Relaxed structures from a DFT study of Ta on W's site at the 1/2⟨111⟩ edge dislocation in W (Im-3m)

They can include metastable forms and reference structures, such as a clean host or a free molecule. Learned potentials proposed many of the starting structures, and made any amorphous part.

The defect in the dipole's cell (TaW608), relaxed in PBEsol with the first 428 atoms held:
609
Lattice="39.8148 0 0 0.4843 31.2347 -2.5757 0 0 7.7272" pbc="T T T"
W 0.711 15.689 -1.291
W 3.355 15.82 -1.294
W 6.01 15.929 -1.294
W 14.012 15.882 -1.284
W 8.679 15.984 -1.291
W 11.351 15.967 -1.287
W 27.293 19.743 -1.307
W 29.903 19.706 -1.28
W 32.508 19.807 -1.268
W 24.691 19.888 -1.308
W 22.074 20.048 -1.298
W 35.114 19.969 -1.275
W 37.748 20.111 -1.284
W 0.592 20.234 -1.29
W 19.429 20.182 -1.291
W 3.272 20.339 -1.292
W 16.762 20.297 -1.286
W 5.967 20.417 -1.292
W 11.377 20.444 -1.288
W 14.076 20.389 -1.286
W 8.672 20.455 -1.29
W 28.317 24.322 -1.302
W 25.301 24.433 -1.316
W 34.634 24.493 -1.264
W 22.467 24.559 -1.307
W 37.432 24.606 -1.277
W 0.388 24.712 -1.285
W 19.688 24.675 -1.297
W 3.152 24.807 -1.289
W 16.925 24.777 -1.291
W 5.909 24.88 -1.291
W 8.663 24.918 -1.29
W 11.415 24.911 -1.289
W 14.168 24.861 -1.289
W 28.538 28.661 -1.29
W 31.413 28.692 -1.287
W 25.661 28.755 -1.287
W 34.294 28.822 -1.287
W 22.781 28.905 -1.29
W 19.92 29.047 -1.291
W 37.164 28.962 -1.287
W 40.011 29.091 -1.287
W 3.028 29.21 -1.289
W 17.08 29.177 -1.29
W 5.849 29.31 -1.29
W 14.257 29.289 -1.29
W 8.653 29.368 -1.291
W 11.45 29.361 -1.29
W 31.744 24.36 -1.244
W 5.374 9.097 -0.057
W 7.901 9.272 -0.063
W 26.541 22.045 -0.076
W 0.574 0.068 -0.001
W 17.627 0.074 -0.002
W 3.426 0.197 -0.001
W 14.772 0.211 -0.003
W 6.273 0.311 -0.003
W 11.928 0.324 0
W 9.102 0.365 -0.002
W 34.573 4.195 0
W 37.372 4.295 -0.003
W 0.37 4.408 -0.006
W 3.21 4.536 -0.01
W 6.105 4.687 -0.01
W 12.079 4.715 -0.001
W 9.093 4.819 0
W 37.193 8.722 -0.002
W 39.901 8.827 -0.008
W 2.76 8.949 -0.023
W 10.375 9.293 0.041
W 37.052 13.234 0.002
W 39.701 13.363 0
W 2.523 13.502 -0.004
W 5.157 13.643 -0.005
W 7.801 13.742 -0.004
W 13.098 13.666 0.002
W 10.452 13.753 0
W 31.679 17.526 0.002
W 34.318 17.644 0.003
W 36.952 17.787 0.001
W 18.472 17.949 0.001
W 39.592 17.923 -0.003
W 2.43 18.047 -0.005
W 5.097 18.148 -0.005
W 15.82 18.071 0.002
W 7.779 18.21 -0.003
W 10.468 18.217 0
W 13.151 18.166 0.002
W 29.042 21.943 -0.008
W 23.981 22.227 -0.038
W 34.084 22.199 0.041
W 36.724 22.337 0.015
W 21.334 22.366 -0.014
W 18.644 22.481 -0.005
W 39.41 22.452 0.003
W 2.308 22.552 -0.002
W 5.031 22.632 -0.004
W 15.933 22.578 -0.001
W 7.758 22.681 -0.003
W 10.486 22.687 -0.001
W 13.212 22.651 0
W 27.516 26.477 0.012
W 30.499 26.459 -0.01
W 24.566 26.638 -0.007
W 33.462 26.607 0.008
W 21.699 26.785 -0.009
W 36.336 26.751 0.008
W 18.875 26.91 -0.005
W 39.164 26.873 0.003
W 2.158 26.983 0
W 16.072 27.02 -0.002
W 4.952 27.076 -0.002
W 7.733 27.134 -0.003
W 10.508 27.145 -0.002
W 13.285 27.104 -0.001
W 33.269 30.965 0
W 36.119 31.087 -0.002
W 38.972 31.217 -0.001
W 12.895 9.13 0.063
W 31.534 22.019 0.076
W 7.845 6.914 1.249
W 33.685 1.962 1.288
W 36.509 2.071 1.286
W 39.346 2.193 1.285
W 2.385 2.325 1.284
W 13.895 2.44 1.286
W 5.261 2.468 1.286
W 8.141 2.579 1.282
W 11.014 2.568 1.288
W 36.365 6.465 1.286
W 39.13 6.564 1.281
W 2.091 6.674 1.271
W 4.908 6.789 1.259
W 11.331 6.902 1.325
W 36.219 10.936 1.29
W 38.894 11.047 1.287
W 1.731 11.175 1.279
W 4.355 11.326 1.27
W 6.958 11.479 1.267
W 9.565 11.543 1.288
W 12.173 11.461 1.306
W 33.473 15.345 1.292
W 36.124 15.464 1.291
W 38.766 15.598 1.287
W 1.592 15.734 1.284
W 14.896 15.844 1.292
W 4.239 15.86 1.281
W 12.24 15.945 1.29
W 6.899 15.955 1.283
W 9.57 15.986 1.287
W 28.16 19.714 1.275
W 30.771 19.728 1.302
W 25.556 19.831 1.266
W 33.374 19.86 1.307
W 22.949 19.998 1.275
W 35.988 20.02 1.298
W 20.313 20.139 1.283
W 38.631 20.154 1.289
W 1.483 20.271 1.284
W 17.653 20.261 1.288
W 4.169 20.369 1.283
W 6.868 20.435 1.285
W 12.278 20.431 1.289
W 14.973 20.361 1.29
W 9.574 20.457 1.287
W 29.625 24.324 1.299
W 26.275 24.381 1.25
W 32.724 24.407 1.321
W 23.402 24.52 1.266
W 35.573 24.531 1.308
W 20.612 24.637 1.277
W 38.357 24.643 1.295
W 1.309 24.746 1.289
W 17.845 24.745 1.283
W 4.072 24.835 1.286
W 15.086 24.836 1.286
W 6.828 24.898 1.285
W 9.58 24.921 1.286
W 12.332 24.899 1.287
W 26.622 28.713 1.289
W 29.496 28.659 1.29
W 32.372 28.73 1.287
W 23.739 28.855 1.287
W 35.253 28.87 1.289
W 20.871 29.001 1.285
W 38.115 29.006 1.289
W 1.141 29.131 1.288
W 18.025 29.135 1.285
W 3.97 29.246 1.286
W 6.786 29.336 1.285
W 12.383 29.343 1.285
W 15.196 29.255 1.286
W 9.586 29.374 1.285
W 3.644 8.994 2.544
W 6.228 9.16 2.504
W 8.746 9.3 2.54
W 27.375 21.99 2.507
W 24.843 22.174 2.525
W 1.525 0.112 2.575
W 4.377 0.238 2.574
W 15.724 0.166 2.573
W 7.218 0.338 2.571
W 12.874 0.291 2.574
W 10.042 0.362 2.574
W 35.505 4.226 2.575
W 38.308 4.331 2.572
W 1.313 4.449 2.568
W 4.167 4.583 2.566
W 7.089 4.737 2.574
W 13.058 4.661 2.581
W 10.076 4.81 2.566
W 38.098 8.755 2.572
W 0.982 8.865 2.564
W 11.222 9.255 2.642
W 35.28 13.158 2.579
W 37.936 13.276 2.577
W 0.766 13.408 2.574
W 3.401 13.55 2.571
W 13.976 13.623 2.578
W 6.037 13.683 2.571
W 11.336 13.732 2.577
W 8.685 13.758 2.573
W 32.56 17.559 2.578
W 35.196 17.692 2.578
W 37.831 17.834 2.575
W 0.66 17.966 2.572
W 16.705 18.033 2.577
W 3.317 18.084 2.57
W 14.043 18.138 2.578
W 5.99 18.174 2.571
W 8.675 18.219 2.573
W 11.364 18.205 2.576
W 29.852 21.943 2.608
W 32.369 22.081 2.645
W 34.953 22.248 2.605
W 22.222 22.323 2.556
W 19.544 22.444 2.569
W 37.614 22.377 2.585
W 0.498 22.487 2.577
W 16.838 22.548 2.574
W 3.215 22.581 2.572
W 14.12 22.63 2.576
W 5.939 22.653 2.572
W 8.667 22.688 2.573
W 11.395 22.68 2.575
W 28.518 26.434 2.583
W 31.505 26.505 2.575
W 25.536 26.583 2.568
W 22.649 26.739 2.566
W 34.427 26.659 2.583
W 37.282 26.793 2.581
W 19.814 26.871 2.57
W 40.102 26.911 2.577
W 3.09 27.016 2.574
W 17.005 26.986 2.572
W 5.88 27.1 2.573
W 8.658 27.144 2.573
W 11.433 27.137 2.574
W 14.212 27.08 2.574
W 31.377 30.904 2.578
W 34.218 31.004 2.575
W 37.07 31.13 2.574
W 3.022 6.712 3.841
W 5.87 6.835 3.829
W 5.223 11.382 3.842
W 7.826 11.514 3.846
W 26.424 19.783 3.842
W 23.821 19.945 3.847
W 27.263 24.342 3.824
W 24.346 24.479 3.839
W 21.538 24.598 3.849
W 34.625 1.996 3.863
W 37.454 2.111 3.861
W 0.48 2.236 3.86
W 3.342 2.372 3.86
W 14.856 2.39 3.862
W 6.223 2.512 3.862
W 11.973 2.532 3.86
W 9.099 2.584 3.859
W 37.286 6.497 3.86
W 0.238 6.599 3.854
W 8.96 6.919 3.85
W 12.319 6.864 3.899
W 37.113 10.971 3.865
W 39.78 11.088 3.86
W 2.609 11.222 3.852
W 13.041 11.413 3.883
W 10.437 11.53 3.874
W 34.358 15.382 3.868
W 37.005 15.508 3.865
W 39.646 15.643 3.862
W 2.473 15.778 3.858
W 15.778 15.802 3.867
W 5.124 15.897 3.857
W 13.127 15.916 3.867
W 7.788 15.974 3.86
W 10.46 15.981 3.864
W 29.031 19.7 3.86
W 31.639 19.763 3.882
W 34.242 19.916 3.879
W 21.195 20.095 3.856
W 36.866 20.067 3.87
W 18.542 20.222 3.863
W 39.518 20.195 3.863
W 2.377 20.306 3.859
W 15.868 20.331 3.865
W 5.068 20.395 3.859
W 7.77 20.447 3.861
W 13.178 20.412 3.865
W 10.476 20.453 3.863
W 30.748 24.329 3.899
W 33.686 24.453 3.89
W 36.505 24.568 3.879
W 18.767 24.71 3.857
W 39.28 24.678 3.868
W 2.231 24.778 3.863
W 16.005 24.808 3.861
W 4.99 24.859 3.861
W 7.746 24.911 3.861
W 10.498 24.919 3.862
W 13.25 24.882 3.862
W 27.58 28.676 3.862
W 30.454 28.664 3.868
W 24.7 28.804 3.863
W 33.333 28.774 3.864
W 36.209 28.917 3.865
W 21.824 28.954 3.861
W 39.063 29.049 3.864
W 18.971 29.092 3.86
W 2.086 29.171 3.863
W 16.137 29.217 3.861
W 4.91 29.28 3.861
W 13.319 29.319 3.861
W 7.72 29.356 3.861
W 10.518 29.371 3.861
W 16.676 0.12 5.149
W 5.325 0.277 5.149
W 13.822 0.253 5.149
W 8.161 0.356 5.148
W 36.438 4.259 5.149
W 39.246 4.369 5.146
W 2.259 4.491 5.142
W 5.133 4.634 5.141
W 11.078 4.768 5.137
W 39.001 8.79 5.146
W 1.873 8.905 5.135
W 4.513 9.043 5.108
W 7.064 9.223 5.073
W 1.645 13.455 5.149
W 4.278 13.598 5.146
W 6.918 13.717 5.147
W 38.711 17.879 5.149
W 1.544 18.008 5.147
W 4.206 18.118 5.146
W 6.884 18.195 5.147
W 28.222 21.951 5.107
W 25.703 22.115 5.086
W 23.107 22.277 5.124
W 20.442 22.406 5.141
W 17.742 22.515 5.148
W 4.122 22.608 5.147
W 6.848 22.669 5.148
W 29.501 26.424 5.149
W 23.604 26.691 5.143
W 20.755 26.829 5.144
W 17.939 26.949 5.147
W 6.806 27.119 5.148
W 9.583 27.148 5.149
W 15.141 27.052 5.149
W 39.438 0.025 5.15
W 2.475 0.155 5.151
W 10.984 0.347 5.151
W 14.028 4.606 5.156
W 8.095 4.783 5.159
W 36.287 8.69 5.151
W 12.057 9.2 5.225
W 9.556 9.3 5.156
W 36.167 13.195 5.154
W 38.819 13.319 5.152
W 12.218 13.703 5.154
W 9.568 13.762 5.15
W 33.439 17.599 5.154
W 36.074 17.739 5.153
W 17.589 17.992 5.153
W 14.932 18.106 5.154
W 9.572 18.221 5.15
W 12.259 18.189 5.153
W 30.696 21.97 5.212
W 33.223 22.145 5.207
W 35.836 22.293 5.172
W 38.511 22.415 5.157
W 1.403 22.52 5.151
W 15.027 22.606 5.151
W 9.577 22.69 5.15
W 12.304 22.668 5.151
W 26.515 26.529 5.15
W 32.489 26.555 5.159
W 35.384 26.706 5.16
W 38.225 26.834 5.155
W 1.223 26.947 5.152
W 4.022 27.047 5.15
W 12.358 27.123 5.15
W 32.322 30.931 5.152
W 35.168 31.045 5.15
W 38.021 31.173 5.15
W 35.567 2.032 6.438
W 38.399 2.151 6.436
W 1.431 2.28 6.436
W 4.301 2.42 6.437
W 12.933 2.49 6.436
W 7.182 2.55 6.436
W 10.057 2.582 6.439
W 35.444 6.435 6.438
W 38.208 6.53 6.435
W 1.163 6.636 6.426
W 3.961 6.749 6.413
W 6.849 6.882 6.393
W 35.324 10.903 6.442
W 38.005 11.008 6.439
W 0.849 11.131 6.433
W 3.483 11.273 6.424
W 6.089 11.435 6.417
W 8.694 11.537 6.429
W 35.241 15.422 6.443
W 37.886 15.553 6.44
W 13.293 6.811 6.466
W 10.273 6.922 6.451
W 11.304 11.501 6.455
W 19.298 15.623 -1.289
W 16.659 15.759 -1.285
W 26.238 4.12 0
W 29.014 4.094 0
W 31.79 4.123 0.001
W 23.452 4.188 -0.001
W 20.654 4.292 0.001
W 17.838 4.414 0.005
W 14.99 4.553 0.006
W 23.562 8.638 -0.014
W 26.294 8.575 -0.006
W 29.022 8.553 -0.004
W 31.748 8.574 0.001
W 34.474 8.634 0.001
W 20.85 8.728 0.002
W 18.153 8.838 0.009
W 15.489 8.967 0.026
W 29.025 13.024 0
W 31.713 13.048 0.002
W 23.662 13.141 -0.006
W 26.338 13.056 -0.003
W 34.39 13.124 0.003
W 21.006 13.255 -0.005
W 18.363 13.385 -0.001
W 15.731 13.528 0.003
W 26.379 17.541 -0.004
W 29.029 17.482 -0.001
W 23.743 17.668 -0.005
W 21.111 17.814 -0.002
W 27.611 30.896 -0.001
W 30.435 30.886 0.002
W 24.773 30.991 0
W 21.919 31.123 0
W 25.276 1.924 1.288
W 28.078 1.871 1.288
W 30.876 1.886 1.288
W 22.457 2.025 1.288
W 19.622 2.151 1.289
W 16.77 2.289 1.288
W 25.352 6.348 1.28
W 28.102 6.322 1.286
W 30.852 6.332 1.288
W 22.587 6.432 1.288
W 33.606 6.383 1.288
W 19.825 6.531 1.292
W 17.057 6.646 1.301
W 14.247 6.764 1.31
W 25.423 10.844 1.277
W 28.123 10.792 1.285
W 30.827 10.796 1.288
W 33.529 10.848 1.29
W 22.726 10.917 1.283
W 20.051 11.025 1.286
W 17.401 11.149 1.294
W 14.775 11.3 1.302
W 25.47 15.329 1.282
W 28.136 15.263 1.285
W 30.809 15.27 1.289
W 22.818 15.444 1.282
W 20.177 15.578 1.286
W 17.539 15.714 1.29
W 18.579 0.027 2.574
W 27.166 4.103 2.577
W 29.939 4.098 2.576
W 32.716 4.143 2.576
W 24.384 4.159 2.575
W 21.588 4.255 2.576
W 18.78 4.372 2.579
W 15.945 4.505 2.583
Ta 24.477 8.612 2.573
W 27.217 8.563 2.574
W 29.929 8.555 2.575
W 32.658 8.59 2.577
W 21.742 8.697 2.576
W 35.381 8.661 2.577
W 19.051 8.8 2.582
W 16.373 8.921 2.594
W 13.753 9.07 2.625
W 27.234 13.041 2.574
W 29.922 13.025 2.576
W 24.553 13.11 2.571
W 32.607 13.069 2.578
W 21.889 13.215 2.57
W 19.243 13.34 2.573
W 16.607 13.479 2.577
W 27.261 17.512 2.572
W 29.912 17.485 2.576
W 24.62 17.621 2.571
W 21.988 17.766 2.573
W 19.353 17.905 2.576
W 28.553 30.88 2.576
W 25.721 30.952 2.575
W 22.871 31.077 2.577
W 20.015 31.215 2.575
W 26.212 1.899 3.865
W 29.011 1.868 3.864
W 31.81 1.906 3.864
W 23.399 1.988 3.864
W 20.569 2.108 3.865
W 17.723 2.242 3.864
W 26.267 6.341 3.863
W 29.019 6.319 3.864
W 31.769 6.345 3.864
W 23.504 6.395 3.871
W 34.525 6.407 3.863
W 20.746 6.497 3.869
W 17.983 6.606 3.873
W 15.192 6.724 3.884
W 26.32 10.816 3.862
W 29.025 10.789 3.863
W 31.729 10.808 3.864
W 23.619 10.895 3.866
W 34.427 10.874 3.866
W 20.94 10.985 3.863
W 18.282 11.105 3.867
W 15.648 11.246 3.875
W 26.357 15.3 3.859
W 29.028 15.258 3.862
W 31.698 15.289 3.866
W 23.7 15.402 3.858
W 21.057 15.531 3.86
W 18.418 15.669 3.864
W 25.447 13.082 5.149
W 22.777 13.173 5.146
W 20.124 13.296 5.148
W 28.144 17.491 5.149
W 25.499 17.579 5.147
W 22.866 17.717 5.147
W 25.313 4.136 5.152
W 28.09 4.095 5.153
W 30.864 4.107 5.152
W 22.523 4.223 5.151
W 33.644 4.167 5.151
W 19.718 4.332 5.154
W 16.895 4.459 5.158
W 25.391 8.592 5.161
W 28.115 8.556 5.15
W 30.84 8.562 5.151
W 33.566 8.611 5.153
W 22.661 8.665 5.155
W 19.949 8.763 5.158
W 17.262 8.878 5.164
W 14.615 9.017 5.188
W 28.129 13.029 5.151
W 30.818 13.034 5.153
W 33.5 13.094 5.154
W 17.485 13.431 5.151
W 14.854 13.576 5.154
W 30.796 17.501 5.153
W 20.232 17.861 5.151
W 26.667 30.919 5.15
W 29.494 30.876 5.152
W 23.823 31.032 5.152
W 20.967 31.169 5.151
W 27.146 1.88 6.44
W 29.943 1.874 6.44
W 32.747 1.932 6.44
W 24.338 1.955 6.44
W 21.513 2.065 6.44
W 18.674 2.196 6.44
W 15.813 2.339 6.439
W 27.186 6.329 6.437
W 29.935 6.324 6.439
W 24.428 6.378 6.439
W 32.688 6.362 6.44
W 21.666 6.463 6.443
W 18.905 6.569 6.447
W 27.223 10.801 6.436
W 29.926 10.789 6.438
W 32.63 10.826 6.441
W 21.831 10.95 6.438
W 24.52 10.858 6.436
W 19.166 11.063 6.441
W 16.522 11.196 6.448
W 27.247 15.279 6.436
W 29.918 15.26 6.44
W 32.586 15.314 6.443
W 24.584 15.362 6.433
W 21.937 15.488 6.435
W 16.127 6.685 6.456
W 13.906 11.357 6.457
